Calculated properties

| crystal | space group | system | method | remark | result |
|---|---|---|---|---|---|
| GeO2 anatase | - | fully optimized at 0 GPa, space group I41/amd, anatase prototype axes, a ≤ b | PBEsol on r2SCAN+rVV10 geometries | this method missed its lab check | ion-clamped dielectric constant in the a direction 3.97; relative permittivity at optical frequencies for E ∥ b 3.97; ε_∞ (E ∥ c) 4.02 |
| β-silicon nitride | P63/m, No. 176 | Fe interstitial defect, net magnetization 3 μB (q = -1), 2 μB (q = -2), metastable geometry for q = -2 | DFT-HSE06 | such energies were too low in their lab check | vertical optical ionization energy, electron to the conduction band, initial charge state -2 1.56 eV; vertical PL energy, valence band hole captured by the defect at q = -2 4.20 eV |
| gaseous SeO3⁺ | - | doublet, cation of: selenium trioxide | ωB97X-D3(BJ) | - | shortest distance from the central selenium atom to a ligand oxygen atom 1.563 Å; longest center-to-ligand Se–O distance 1.715 Å; minimum O-Se-O angle 112 degrees; maximum bond angle θ(O-Se-O) 137 degrees |
| the gas-phase dissociative electron attachment e⁻ + TaCl4(NEtMe) → TaCl3(NEtMe)⁻ + Cl | - | - | B2GP-PLYP-D3(BJ)//ωB97X-D3(BJ) | not checked against measurements; a ground state's spin is unsure | thermodynamic energy threshold E_thr at 0 K 2.92 eV |
| defect-free O site near the all-amorphous interface of Al2O3 on InGaZnO4 | - | 1.6 Å into the amorphous InGaZnO4 from interface 2, total charge +1, reaction: O-H → H on another O, sought towards the channel's middle | DFT-HSE06 | one path at one site in one model; an end point may not be fully relaxed; may include a change elsewhere in the stack; the products have a lower arrangement; not checked against measurements | reverse activation energy 0.48 eV |
| stepped Si(001)-(2×1) with rebonded SB steps, H-terminated except at the reaction site | - | reaction GeCl2(g) → GeCl2* (addition to dangling bonds; the Ge atom bridges the two sites) at two neighbouring rebonded atoms at a step's foot (bare Si and bare Si), 4.73 nm² surface cell | HSE06-D3(BJ)//r2SCAN+rVV10 | r2SCAN+rVV10 missed its lab check on barriers; no saddle was found; other bonds change too | activation energy with respect to the adsorbed reactant 0.48 eV |
| Al2CoY | Cmcm, No. 63 | relaxed using the r2SCAN functional, a the shortest axis and b the longest | r2SCAN + spin-orbit coupling + Boltzmann transport with a constant mean free path | the same calculation in r2SCAN missed its lab check | low-field ordinary Hall constant at 295 K for a field applied along the a direction (positive if hole-like) -2.71 ×10⁻¹⁰ m³/C; ordinary Hall effect (OHE) coefficient in a weak b-axis magnetic field at 295 K (negative for electrons) 1.31 ×10⁻¹⁰ m³/C; ordinary weak-field Hall coefficient at 295 K with the field along the c axis (negative for electron-like carriers) -1.91 ×10⁻¹⁰ m³/C; orientation-averaged normal Hall coefficient at 295 K (low field, negative for n-type conduction) -1.10 ×10⁻¹⁰ m³/C |
| amorphous-phase InGaZnO4 | - | In atom (neighbours O at 2.05, 2.09, 2.13, 2.13 and 2.22 Å; nearest metal Zn at 2.95 Å; 2.86 Å from the defect) at interstitial H (charge 0; as H on metal; nearest metals Zn at 1.7 Å, In at 1.9 Å, Ga at 2.8 Å, Zn at 2.8 Å and In at 2.9 Å) | LAK on r2SCAN geometries | a learned potential made the glass; the structure isn't a minimum in HSE06; the isotropic part lacks core polarization; this form is never the stable one in HSE06 | a_iso(¹¹⁵In) -33.5 MHz; ¹¹⁵In HFCC (smallest-magnitude principal component) -33.1 MHz; A_mid(¹¹⁵In) (hyperfine principal value of intermediate magnitude) -33.5 MHz; largest-magnitude eigenvalue of the In-115 hyperfine matrix -34.0 MHz |
| hydroxylated bixbyite In2O3(111) with 3.4 bridging OH/nm² | - | reaction O-InMe2* + O → O-InMe(CH2)* + OH (hydrogen abstraction by a radical; following O-H* + InMe3 → O-InMe2* + CH4; the grafted In is bonded to one O and one OH of the surface), 1.78 nm² surface cell | HSE06-D3(BJ)//r2SCAN+rVV10 | not checked against measurements | overall reaction energy, from separated reactants to separated products -0.05 eV |
| the aqueous cleavage of the Si-Cl bond of Si(OH)3-Cl by F⁻ | - | 3 further explicit waters, etchant at 1 mol/L, associative path | ωB97M-V/SMD//B3LYP-D4 | this method missed its lab check | gas-phase electronic component of the free-energy barrier at 25 °C -135.7 kJ mol⁻¹; continuum solvation correction ΔΔG_solv to the free-energy barrier at 25 °C 84.0 kJ mol⁻¹; ZPE contribution to ΔG‡ at 25 °C 15.6 kJ mol⁻¹; thermal correction to ΔH‡ at 25 °C (ZPE not included) -5.3 kJ mol⁻¹; −TΔ‡S (25 °C) 65.5 kJ mol⁻¹ |
| CH2C on Rh(111) with 6.0 preadsorbed CO per nm² | - | surface cell area 1.01 nm² | rev-vdW-DF2 | - | Bader charge on the adsorbate (net) -0.14 e; ΔΦ_ads -0.31 eV; largest harmonic frequency of the adsorbed species 3092 1/cm |
| gas-phase abstraction Ru(EtCp)(dmpd) + OH → Ru(CH3C(CH2)CHC(CH2)CH2)(EtCp) + H2O | - | dmpd: 2,4-dimethylpentadienyl | r2SCAN-D4//ωB97X-D3(BJ) | the same calculation in ωB97M-V missed its lab check on activation energies; part of the path wasn't followed, so the barrier may be higher | ΔH‡(298 K) relative to separated reactants on the doublet surface -41.6 kJ mol⁻¹ |
| 0.25 ML O(fcc)/Ir(111)-(2×2) | - | F atom (bonded to Ir of the surface; one of 2 alike) of reacted F2 (split into 2 × F (on Ir)), adsorbed at a surface density of 0.98 × 10¹⁴ per cm² | RPBE ΔSCF on r2SCAN+rVV10 geometries | not checked against measurements; other products may be lower | ΔBE(F 1s) relative to F-bonded F in F2 gas, after adding the adsorbate-free surface work function Φ -9.28 eV |
| clean α-Al2O3(0001) slab | - | C atom (bonded to 2 H and 2 C; one of 2 alike) of intact adsorbed Ru(EtCp)2, adsorbed at a surface density of 0.73 × 10¹⁴ per cm² | PBEsol ΔSCF on r2SCAN+rVV10 geometries | its lab check passed, but had no case like this | BE(C 1s) relative to E_vac of the surface prior to adsorption (single-line experimental calibration) 290.41 eV |
| pristine NiSi(010) in the Pnma setting with b as the smallest lattice parameter | - | surface Ni atom (bonded to 4 Si, and to Cl of the adsorbate; 0.2 Å above the adsorbate-free surface's top heavy atom; one of 2 alike) beside reacted WOCl4 (split into Cl3OW (on Ni and Si) and Cl (on Si)), adsorbed at a surface density of 0.89 × 10¹⁴ per cm² | r2SCAN+rVV10 | the thin slab distorts; the surface is metastable, as it has a lower form; other products may be lower | minimum Ni–Si bond length 2.24 Å; distance from Ni to its farthest bonded Si neighbor 2.37 Å; Ni–Cl bond length to the adsorbate 2.32 Å |
| anatase (titania) | - | Sr atom occupying a Ti lattice site | r2SCAN with HSE06 band edges | the host's gap is unsure; the carriers probably lie mostly on the host's atoms | E(0/2-) - E_VBM 1.48 eV; E_CBM - E(0/2-) 2.16 eV |
| single adatom of Mo at a step of type A (square microfacet) on Co(0001) | - | - | transition-state theory on r2SCAN+rVV10 with RPBE's prefactor | this method missed its lab check on barriers; functionals disagree on its spin | hopping rate per path for step descent at 25 °C 1300 s⁻¹; hopping rate per path for step descent at 100 °C 110000 s⁻¹; hopping rate per path for step descent at 250 °C 1.6e+07 s⁻¹; hopping rate per path for step descent at 400 °C 2.7e+08 s⁻¹ |
| bare Mo(110) | - | reaction Mo-[C3H7Si]* + MoCl5 → Mo-MoCl4* + [C3H7Si]Cl at a full inhibitor layer of trichloro(propyl)silane (bound by Si(nPr)Cl3 → SiC3H7* + 3 Cl*; 2.0 per nm²), 1.54 nm² cell | rev-vdW-DF2//r2SCAN+rVV10 | not checked against measurements; a higher saddle may lie on the way; from a constrained structure, not a true saddle | transition-state level, with the zero of energy at the separated reactants -0.67 eV; energy barrier with respect to the adsorbed state 1.05 eV |
| Si2H6 adsorbed on Ru(0001) precovered with 1.9 acac per nm² | - | 1.59 nm² cell, acac: acetylacetonate | rev-vdW-DF2 | an adsorbate has partly split; it may split as it lands | shortest adsorbate-to-substrate Si–Ru bond distance 2.34 Å; shortest adsorbate-to-substrate H–Ru bond distance 1.68 Å; longest intra-adsorbate Si-H bond length 1.86 Å; r(Si–Si) within the adsorbate 2.89 Å |
| atomic O adsorbed on GaAs(100)-(2×2), ending in As dimers with one H each | - | adsorbate surface density 0.78 × 10¹⁸ m⁻² | r2SCAN+rVV10 | not checked against measurements; at best metastable, as a reacted form is lower in r2SCAN+rVV10; a bond of the surface opens | E_ads (negative for stable adsorption) -4.82 eV; adsorption energy relative to ½ O2 -1.99 eV |
| amorphous In-Ga-Zn oxide (In:Ga:Zn = 1:1:2) | - | O atom (bonded to 2 In and 2 Zn; 3.65 Å from the defect) at an O vacancy (charge 0; the missing O was bonded to 3 In and 1 Zn; nearest metals In at 1.8 Å, Zn at 1.8 Å, In at 2.2 Å, In at 2.9 Å and Zn at 3.7 Å) | LAK on r2SCAN geometries | such values missed their lab check; a learned potential made the glass | nuclear quadrupole coupling constant C_Q of ¹⁷O -2.91 MHz |
| GaNb4S8 | F-43m | r2SCAN structure | PBEsol + Boltzmann transport with a constant relaxation time | the same calculation in r2SCAN missed its lab check on Hall coefficients for a constant mean free path | ordinary R_H at 295 K (low-field limit, negative if electron-like) -15.6 ×10⁻¹⁰ m³/C |
| a shorted capacitor of wurtzite AlN (0001) between MoSi2(110) electrodes | - | 8 cation planes thick, tetragonal MoSi2 strained to fit the film, abrupt single-domain model | r2SCAN+rVV10 | the same calculation in HSE06 missed its lab check; an electrode reconstructed | Φ_n (P pointing away from the interface) 2.79 eV; E_C − E_F at the interface that the polarisation points towards 2.72 eV; hole barrier height for polarization directed away from the interface 2.13 eV; hole SBH at the interface on the head side of the polarization vector 2.21 eV |
| clean Ru(0001) vs. SiOCH modelled as methylated a-SiO2 with 2.8 Si-CH3/nm² and 1.4 OH/nm² | - | initial uptake of bis(ethylcyclopentadienyl)ruthenium after the inhibitor benzaldehyde (100 Pa; a layer with a one-molecule gap in each cell wherever it stays), under 10 Pa of precursor | transition-state theory on r2SCAN+rVV10 (no better than guessing on published processes) | this method missed its lab check on sticking probabilities; first steps on ideal surfaces, not a film's selectivity; one patch of a glass that a learned potential made; the limits are for a further step that takes 1 s or no time; the slab may have a lower form; this approach missed its lab check on selectivity; uptake on Ru(0001) may be too high; uptake on SiOCH is rough | minimum log10 ratio of the uptake rate on Ru(0001) to that on SiOCH at 150 °C 18.8; upper bound for the uptake rate on Ru(0001) relative to that on SiOCH, as log10, at 150 °C 22.8 |
| gaseous GeHFCl | - | name: chlorofluorogermyl radical | CCSD(T)//ωB97X-D3(BJ) | not checked against measurements | vertical ionization energy 9.65 eV; AIE 8.47 eV; EA (vertical) 2.10 eV; adiabatic electron affinity (AEA) 2.85 eV; negative-ion vertical detachment energy 3.48 eV |
| gaseous IrMe(CO)4⁺ | - | doublet, cation of: tetracarbonyl(methyl)iridium | ωB97X-D3(BJ) | - | lowest integrated Hirshfeld spin density on a single carbonyl ligand 0.04; Hirshfeld spin pop. per CO ligand (max) 0.09 |
| clean Cu(111) | - | reaction Hhfac → hfac* + H* (by O-H scission; Hhfac = hexafluoroacetylacetone (enol)), 0.88 nm² supercell | r2SCAN+rVV10 | this method missed its lab check on barriers | energy barrier with respect to the adsorbed state 0.84 eV; transition-state level, with the zero of energy at the separated reactants 0.01 eV |
| dissociation of OsOF into OsO and F in the gas phase | - | - | PBE0-D3(BJ)//ωB97X-D3(BJ) | not checked against measurements; a ground state's spin is unsure; lacks the spin-orbit correction | bond dissociation energy D_0 5.52 eV |
| dimerized Ge(100)-(2×1) surface saturated with one H atom per dimer atom | - | reaction PH3 → PH2* + H*, 1.28 nm² supercell | rev-vdW-DF2//r2SCAN+rVV10 | not checked against measurements | E(adsorbed products) − E(separated reactants) -0.12 eV |
| wurtzite zinc(II) oxide | - | Mn atom occupying a Zn lattice site, charge +2, spin 3/2, about Cs symmetry, nucleus: Mn with 4 O at 1.77 to 1.82 Å, part of the defect and with the most spin | DFT-HSE06 | - | ∫(ρ↑ − ρ↓) dV over the atom's Voronoi cell 2.870 electrons; s-projected spin magnetization within the atom's PAW sphere 0.016 electrons; p-orbital spin population in the atom's PAW sphere 0.024 electrons; d-orbital spin population in the atom's PAW sphere 2.809 electrons |
| wurtzite Zn0.67Mg0.33O with Y on 4.17% of the cation sites and compensating vacancies on 2.08% of the cation sites | - | stress-free, one quasi-random Zn29Mg16Y2O48 cell | DFT-r2SCAN | not checked against measurements | square of the thickness-mode electromechanical coupling factor k_t 15.8 % |
| monoclinic hafnium dioxide | - | As atom occupying an O lattice site, Wyckoff position 4e, coordinated by 3 Hf and 1 O at an average distance of 2.19 Å | DD-RSH-CAM | an unsure finite-size correction; this method missed its lab check | E(5+/3+) - E_VBM 2.67 eV; E_CBM - E(5+/3+) 4.11 eV |